Computed values

SevenNet-0 (machine-learned potential) predicts that Ga_Al (next to 8 Al and 4 Ta) in TiTaAl6 in P4/mmm (1 in 24) has a substitution energy E_sub of 0.18 eV. GGA-PBEsol gives ordered Sn0.375Si0.125Ge0.5 in P3m1 an electronic DOS in a window of about ±0.4 eV centered on the Fermi energy of 0.098 states/eV per atom. LDA predicts that N_O in rutile-type IrO2 (1 in 16) has an electronic DOS in a window of about ±0.4 eV centered on the Fermi energy of 0.457 states/eV per atom. GGA-PBE gives ordered InP0.75As0.25 in Amm2 a calculated HOMO-LUMO gap of 0.171 eV. PET-OMat-S (machine-learned potential) predicts that Ti3NiSi4 in Pmc21 has an E_form of -0.57 eV atom⁻¹. GGA-PBE predicts that SnGe3O8 in P2 has a calculated energy gap of 1.64 eV. GGA-PBE predicts that ScGa3O6 in P1 has a lattice parameter along the a axis of 3.110 angstrom, a b of 5.880 angstrom, a lattice constant c of 6.544 angstrom, a calculated density of 5.249 g/cc, an average nearest-neighbour interatomic distance of 1.928 angstrom and a mean interatomic distance between scandium and its 4 nearest neighbouring atoms of 2.034 angstrom. GGA-PBEsol gives Gd2O2Se in I4/mmm an E_form of -3.13 eV atom⁻¹. MACE-MPA-0 (machine-learned potential) predicts that SrPtAs in P63/mmc has an average volume per atom of 24.0 A^3/atom. GGA-PBEsol gives Al_As^{0} in Ga2AlAsSb2 in P3m1 (24-atom cell) a calculated HOMO-LUMO gap of 0.000 eV. LDA gives P substituting for Ge in Sn2CGe in R3m (25% P) an electronic DOS in a window of about ±0.4 eV centered on the Fermi energy of 0.197 states/eV per atom. GGA-PBEsol predicts that the (110) facet of beta-Co (6.1 Å film) has a γ_surf of 2.88 J/m2. As measured, Co (Fm-3m) has a mean surface energy of 1.95 J/m² (solid-vapour, near melting point).